Simulation summary

Compound, Space group, Case, Functional, Remark, Result
the reaction HCOOH* + Cl* → HCOO* + HCl* on Rh(111), -, -, harmonic transition-state theory on RPBE//rev-vdW-DF2, -, "log10 k_fwd (s⁻¹ per site, unit coverages) at 200 °C 5.5; log10 k_fwd (s⁻¹ per site, unit coverages) at 300 °C 6.9; log10 k_fwd (s⁻¹ per site, unit coverages) at 400 °C 7.9; 300 °C reverse rate constant per site at unit coverages, log10(k/s⁻¹) 12.6"
gaseous LuBr3⁻, -, "doublet, anion of: lutetium tribromide", ωB97X-D3(BJ), -, ZPE 0.047 eV
"hydroxylated α-Al2O3(0001), with 15.3 bridging OH per nm²", -, "Cl atom (bonded to Hf; accepting an H bond from O; one of 4 alike) of intact adsorbed HfCl4, coverage 0.73 per nm²", HSE06 ΔSCF on r2SCAN+rVV10 geometries, not checked against measurements, ΔBE(Cl 2p3/2) vs. Cl bonded to Hf in HfCl4(g) -4.06 eV
noncrystalline SiO2 with a mixed termination of Me3SiO (2.1 per nm²) and OH (2.1 per nm²), -, "etch step (*O)3Si(OH) + HF(g) → (*O)2SiF(OH) + *OH (HF breaking the Si-O back bond), Si site, reactant r(Si-O) = 1.60, 1.61, 1.62, 1.65 Å, rupture of the 1.60 Å bond, A_cell = 1.45 nm²", r2SCAN+rVV10, one patch of a glass that a learned potential made; one site of one small amorphous model, new Si-F bond length in the product 1.59 Å; new O-H bond length in the product 0.96 Å
gas-phase oxidative addition Ir(hfac)(CO) + H2 → IrH2(hfac)(CO), -, hfac: hexafluoroacetylacetonate, ωB97X-D3(BJ), -, Hirshfeld charge of Ir in the first reactant 0.16 e; length of the H-H bond of the second reactant that undergoes reaction 0.76 Å; MBO(H–H) for the reacting bond in the second reactant 1.00
single W adatom on Sn-substituted Mo(110) (Sn in 1/4 of the top layer), -, -, transition-state theory on PBEsol with r2SCAN+rVV10's prefactor, not checked against measurements; the added element's arrangement is assumed, hopping rate per path in the easiest direction at 25 °C 3.5e-23 s⁻¹; hopping rate per path in the easiest direction at 100 °C 3.5e-16 s⁻¹; hopping rate per path in the easiest direction at 250 °C 3.2e-08 s⁻¹; hopping rate per path in the easiest direction at 400 °C 0.00085 s⁻¹
NiSi, No. 62, silicon self-interstitial (Si_i), RPBE, the same calculation in r2SCAN missed its lab check on diffusion in compounds; its lowest form is Si on Ni's site plus Ni interstitial, "c-axis migration barrier 1.04 eV; activation enthalpy for diffusion parallel to c, ΔHf + ΔHm, at stoichiometry and 300 °C 3.63 eV; diffusion barrier along [001] with the lowest metastable state along the pathway as the energy zero 0.34 eV"
wurtzite ZnO, No. 186, "carbon dopant on an oxygen site (C_O), charge -1, spin 1/2, about C1 symmetry, nucleus: O with 4 Zn at 1.96 to 2.04 Å, 3.19 Å from the atom with the most spin", DD-PBE0 on HSE06 geometries, -, ¹⁷O A_iso -25.7 MHz; ¹⁷O axial hyperfine parameter b with A∥ = a + 2b -5.96 MHz; oxygen-17 quadrupole coupling constant (QCC) -0.23 MHz; N↑ − N↓ in the atom's Voronoi cell 0.037 electrons
gas-phase DEA reaction AsH(SiH3) + e⁻ → As(SiH3)⁻ + H, -, -, PBE0-D3(BJ)//ωB97X-D3(BJ), not checked against measurements, thermochemical threshold Eth(0 K) 1.31 eV
"initially bare NiO(100), after replacing 0.7 O per nm² by 2 Cl each", -, 1.38 nm² cell, r2SCAN+rVV10, -, "pre-modification mean Bader charge of surface Ni that becomes bonded to 1 added Cl 1.24 e; avg. Bader partial charge, surface Ni carrying 1 added Cl, after modification 1.22 e; initial mean bond distance to back-bonded O neighbors, intact bonds, for surface Ni that takes up 1 added Cl 2.067 Å; mean Ni–O back-bond length after modification, intact back bonds of surface Ni bonded to 1 added Cl 2.072 Å"
Al3Ir, No. 194, "Al randomly substituted for Ir, 6.2 defects per 100 lattice sites, i.e. 25% of the Ir sublattice, static lattice, directionally averaged", r2SCAN + Kubo-Greenwood on PBEsol geometries, "not checked against measurements; over 15% unsure, as the sampled cells differ; the perfect host distorts too; the lattice partly rebuilt itself on relaxing; a cell changed shape, which a film might not allow", ρ_res 134 micro-ohm cm; residual electrical resistivity normalized by defect concentration 21 μΩ cm per % of sites
amorphous InGaZnO4 of low density (5.53 g/cm³), -, "Zn atom (bonded to 4 O; 3.52 Å from the defect) at an O vacancy (charge +2; the missing O was bonded to 3 In and 1 Zn; nearest metals In at 2.2 Å, In at 2.4 Å, In at 2.8 Å, In at 3.3 Å and Zn at 3.5 Å)", HSE06 on r2SCAN geometries, "such values missed their lab check; a learned potential made the glass; includes a lasting rearrangement of the glass; the sign means little, as η is near 1", ⁶⁷Zn C_Q -22.4 MHz
gaseous MoCl3(OEt)⁻, -, "quartet, anion of: trichloro(ethoxo)molybdenum", B2GP-PLYP-D3(BJ)//ωB97X-D3(BJ), "the doublet is spin-contaminated, so the true gap may differ much", Eel(doublet) − Eel(quartet) 0.54 eV
C substituting for Si at the (131) twin boundary in C54 TiSi2, -, "one solute atom per 0.73 nm², with a the shortest axis and c the longest", RPBE, not checked against measurements; the solute relaxes over 1 Å off that site, "E_seg at the most stable segregation site, relative to a substitutional site in bulk TiSi2 (negative if bound) -1.41 eV"
monoclinic HfO2, -, "interstitial titanium atom (Ti_i), net spin moment: 1 μB for charge -1, 0 μB for charge -2", r²SCAN, one charge would lose its carrier to a band; this method missed its lab check, (−1/−2) defect level above the top of the valence band 4.64 eV; (−1/−2) defect level below the bottom of the conduction band -0.06 eV
"aniline adsorbed on Co(0001), with a full layer of H in fcc hollows", -, "coverage 1.19 per nm², intact", r2SCAN+rVV10, -, shortest nonbonded C···Co distance between adsorbate C and surface Co 3.59 Å; largest Δd(C-N) on adsorption -0.010 Å
gaseous IrF3⁺, -, "doublet, cation of: iridium trifluoride", ωB97M-V//ωB97X-D3(BJ), a ground state's spin is unsure, electronic energy of the quartet relative to the doublet 0.02 eV
beta-Si3N4, -, "complex formed by an oxygen dopant on a nitrogen site and an oxygen dopant on a nitrogen site (O_N–O_N), most stable configuration of each charge state", DD-r2SCAN, the pair may not be bound; not checked against measurements, "relaxation volume (charge state +2, electron reservoir at the VBM) -2.3 Å3; relaxation volume at charge +2, Fermi level at the bottom of the conduction band 2.2 Å3; strain derivative of the defect formation energy, dE_f/dε, for biaxial tension in the (001) plane, q = +2, EF at the VBM 70 meV/%; dE_f/dε (uniaxial stress ∥ [100], tensile ε > 0, q = +2, EF = E_VBM) 20 meV/%"
the gas-phase abstraction ZnCl2 + CH3 → ZnCl + CH3Cl, -, -, transition-state theory with Eckart tunneling on ωB97M-V//ωB97X-D3(BJ), -, base-10 logarithm of the limiting high-pressure rate constant k∞ in cm³ molecule⁻¹ s⁻¹ at 100 °C -25.7; base-10 logarithm of the limiting high-pressure rate constant k∞ in cm³ molecule⁻¹ s⁻¹ at 200 °C -22.7; base-10 logarithm of the limiting high-pressure rate constant k∞ in cm³ molecule⁻¹ s⁻¹ at 300 °C -20.7; base-10 logarithm of the limiting high-pressure rate constant k∞ in cm³ molecule⁻¹ s⁻¹ at 400 °C -19.3
aqueous oxidation of the Si-Si bond of Si(OH)-Si across the dimer of a nine-atom cage cut from Si(100) and capped with H (a cluster model of silicon) by peracetic acid, -, "extra explicit H2O: 3, etchant: 1 mol/L, reaction type: multistep oxidation", r2SCAN-D4/SMD//B3LYP-D4, this method missed its lab check; the change with temperature is unreliable, log10 of the Eyring rate constant per bond (s⁻¹) at 80 °C and 1 M etchant 2.0
"stack of α-In2Se3-type Ga2Se3 (fourfold side down), α-In2Se3-type Ga2Se3 (fourfold side up) and α-In2Se3-type Ga2Se3 (fourfold side down) (bottom to top) in AbBcA BcAaB AbBcA stacking", -, "site letters run upward through the stack, cations lowercase and anions uppercase", optB86b-vdW, not checked against measurements, "cell parameter a (kept at the isolated-layer value) 3.800 Å; interlayer binding energy per unit area per interface 19.88 meV/Å²; potential step ΔV (upper minus lower vacuum) -1118.0 mV; P_2D (out of plane, positive upward) -9.899 pC/m"
complex formation equilibrium N2H4 + [Zn(H2O)6]²⁺ ⇌ [Zn(N2H4)(H2O)5]²⁺ + H2O in aqueous medium, -, "ligand, in any protonation state: hydrazine", r2SCAN-D4/SMD//B3LYP-D4 with no outer waters, the same calculation in ωB97M-V/SMD missed its lab check; the method's mean absolute error on like measurements is 8.8 log units, base-10 logarithm of the binding constant K at 25 °C 4.2
amorphous Ta2O5 with 4.7 OH per nm², -, "3-hexyne adsorbed, 1.27 nm² cell", r2SCAN+rVV10, one patch of a glass that a learned potential made; the slab has a lower form, "shortest carbon–hydrogen distance, from the molecule to the surface 2.17 Å; net molecular charge in the adsorbed state (Bader partitioning) 0.07 e"
Si, No. 227, "Al substituting for Si at the (111) coherent twin boundary, charge state -1", r2SCAN (VASP), -, "QTAIM charge of Al in the site adjacent to the fault plane 1.9 e; distance from Al on the site closest to the fault plane to its nearest Si neighbor 2.415 Å; off-center displacement of Al at the site closest to the fault plane 0.01 Å; Q_Bader(Al), far from the fault 1.9 e; smallest aluminum–silicon separation well away from the fault 2.412 Å; distance of the Al atom from its ideal site in the bulk-like region far from the fault 0.00 Å"